With r2SCAN meta-GGA, we obtain for the (111) surface of cubic AlPtHf (space group F-43m) a surface energy of 1.54 J/m2.
Calculations on the (111) surface of cubic SnIr6ScB (space group F-43m) with r2SCAN meta-GGA yield a surface energy of 2.23 J/m2.
With r2SCAN meta-GGA, we obtain for the (110) surface of Mn2CuZn (space group P4mm) a surface energy of 1.30 J/m2.
Calculations on the (011) surface of Sr3Co2Ni4P6 (space group Immm) with r2SCAN meta-GGA yield a surface energy of 0.76 J/m2.
With r2SCAN+rVV10, we obtain for the (30-1) surface of monoclinic Ru2OBr2Cl4 (space group C2/m) a surface energy of 0.16 J/m2.
Calculations on the (01-13) surface of trigonal Al6CuPd3Fe2 (space group P-3m1) with r2SCAN meta-GGA yield a surface energy of 1.61 J/m2.
Calculations on the (031) surface of orthorhombic CdNa4O3 (space group Imm2) with r2SCAN+rVV10 yield a surface energy of 0.63 J/m2.
Calculations on the (201) surface of MgHfTa2N4 (space group Pmma) with r2SCAN meta-GGA yield a surface energy of 2.44 J/m2.